DFT results

Crystal; System; Functional; Remark; Adsorption energy, negative when adsorption is favourable [eV]
3-hexyne adsorbed on amorphous Si3N4 with 4.3 NH2 and 4.3 NH per nm²; coverage 0.86 per nm², intact; rev-vdW-DF2//r2SCAN+rVV10; "not checked against measurements; one small patch, and a learned potential made the glass; the surface is metastable, as it has a lower form; at best metastable, as a reacted form is lower in r2SCAN+rVV10"; -0.69